First-principles data

Zr7O11N2 [No. 1]
functional: r²SCAN
powder d: 2.25 pm/V
largest d with pump and harmonic polarised alike: 4.54 pm/V
Miller ratio: 0.024 pm/V

MgTaVO6 [No. 102]
functional: r²SCAN
powder d: 13.7 pm/V
largest d with pump and harmonic polarised alike: 16.3 pm/V
Miller ratio: 0.068 pm/V

CaMg2AsP [No. 156]
functional: r²SCAN
powder d: 4.10 pm/V
largest d with pump and harmonic polarised alike: 7.30 pm/V
Miller ratio: 0.016 pm/V

YP3O9 [No. 9]
functional: r²SCAN
powder d: 0.46 pm/V
largest d with pump and harmonic polarised alike: 0.75 pm/V
Miller ratio: 0.157 pm/V